Simulation summary

Task: estimate the r2SCAN+rVV10 result for an O-site vacancy at the (100)-plane 180° domain wall in Pca2₁ orthorhombic Hf0.5Zr0.5O2 (with the tetragonal pattern reversed and the polar layers in register, cations ordered in planes that alternate along c, charge +1, defect at (0.25, 0.75, 0.25) of the non-polar parent's cell, 3-fold O site, one defect per 51 Å² of wall) (remark: not checked against measurements; the wall doesn't stay at some places; the wall slides freely from some places; uncorrected for its images' field, which can attract the wall).
Answer: binding energy of the defect to the domain wall, positive for attraction 0.528 eV

Task: estimate the r2SCAN+rVV10 result for (Gd_Hf, V_O) defect pair at the 180° domain wall parallel to (010) in the polar orthorhombic Pca2₁ phase of Hf0.5Zr0.5O2 (with the tetragonal pattern reversed and the polar layers in register, which is locally Pbca, cations ordered in planes that alternate along c, charge +1, defect at (0, 0, 0) and (0.25, -0.25, -0.25) of the non-polar parent's cell, 3-fold O site, one defect per 53 Å² of wall) (remark: not checked against measurements; the defect partly reverses its neighbours; the defect changes its form as the wall passes; a layer can be half reversed, so the wall's places are only nominal; the defect's form is only metastable; uncorrected for its images' field, which can attract the wall).
Answer: binding energy of the defect to the domain wall, positive for attraction -0.057 eV

Q: What does r2SCAN on r2SCAN+rVV10 geometries give for N_O at the 180° domain wall on (110) in polar orthorhombic Hf0.5Zr0.5O2 (space group Pca2_1) (with the tetragonal pattern reversed and the polar layers in register, cations ordered in planes that alternate along c, charge -1, defect at (0.25, 0.25, 0.25) of the non-polar parent's cell, 4-fold O site, one defect per 74 Å² of wall) (remark: not checked against measurements; uncorrected for its images' field, which can attract the wall)?
A: The binding energy of the defect to the domain wall, positive for attraction is -0.012 eV and the absolute value of the defect energy difference between the two domains is 0.021 eV.

Q: What does HSE06 on r2SCAN+rVV10 geometries give for Nb_Hf at the 180° domain wall on (010) in polar orthorhombic HfO2 (space group Pca2_1) (defect of charge +1 at (0, 0, 0) in paraelectric parent coordinates, one per 53 Å² of Pbca-like wall, tetragonal pattern inverted, polar layers unshifted) (remark: not checked against measurements; uncorrected for its images' field, which can attract the wall)?
A: The binding energy of the defect to the domain wall, positive for attraction is -0.006 eV and the absolute value of the defect energy difference between the two domains is 0.000 eV.

Q: What does HSE06 on r2SCAN+rVV10 geometries give for two Sc atoms substituting for Al, paired, at the 180° domain wall on (21-30) in wurtzite AlN (IDB*, kink density 1 per 2.5 cells, wall displacement via kink migration, defect charge state q = 0, located at (0.333, 0.667, 0) and (-0.333, 0.333, 0.5) in the non-polar reference (parent) cell, wall coverage one per 82 Å²) (remark: not checked against measurements)?
A: The binding energy of the defect to the domain wall, positive for attraction is 0.023 eV and the absolute value of the defect energy difference between the two domains is 0.000 eV.

Task: estimate the PBEsol on r2SCAN+rVV10 geometries result for Al in place of Hf paired with a vacancy of O at the head-to-tail 90° domain wall on (011) in polar orthorhombic (Pca21) Hf0.5Zr0.5O2 (a twin that exchanges b and c, by the operation (a,c,b), cations ordered in planes that alternate along a, charge +1, defect at (0, 0, 0) and (0.25, -0.25, -0.25) of the non-polar parent's cell, 3-fold O site, one defect per 75 Å² of wall) (remark: not checked against measurements; the periodic cell distorts the wall's potential step; the wall slides freely from some places; uncorrected for its images' field, which can attract the wall).
Answer: binding energy of the defect to the domain wall, positive for attraction 0.700 eV

Q: What does HSE06 on r2SCAN+rVV10 geometries give for Ti_Zr at the 180° domain wall on (010) in polar orthorhombic ZrO2 (space group Pca2_1) (defect of charge 0 at (0, 0, 0) in paraelectric parent coordinates, one per 54 Å² of Pbca-like wall, tetragonal pattern inverted, polar layers unshifted) (remark: not checked against measurements)?
A: The binding energy of the defect to the domain wall, positive for attraction is -0.005 eV and the absolute value of the defect energy difference between the two domains is 0.001 eV.

Task: estimate the HSE06 on r2SCAN+rVV10 geometries result for an O-site vacancy at the (010)-plane 180° domain wall in Pca2₁ orthorhombic HfO2 (defect with charge +2 at (0.25, 0.25, 0.25) of the nonpolar parent unit cell, 4-coordinate oxygen site, one per 53 Å² of a Pbca-like wall that reverses the tetragonal pattern and keeps the polar layers in register) (remark: not checked against measurements; a lower form on the path isn't counted; uncorrected for its images' field, which can attract the wall).
Answer: binding energy of the defect to the domain wall, positive for attraction -0.002 eV